According to DFT-r2SCAN, YbPt5 in P6/mmm (+2.4% uniaxial strain along [0001]) (remark: 4f levels left out) has a calculated band gap of 0.00 eV.
According to DFT-r2SCAN, Ta2NbW8 in C2/m (at 3 GPa) has a density of states within about 0.4 eV of the Fermi level of 0.402 states/eV per atom.
At the r2SCAN+rVV10 level, TiPtTe4 in P2/m, #10 (at p = 4 GPa) shows a density of states within about 0.2 eV of the Fermi level of 0.525 states/eV per atom.
At the mBEEF level, BaAg2ZnSi in Imm2, #44 shows a density of states within about 0.2 eV of the Fermi level of 0.309 states/eV per atom.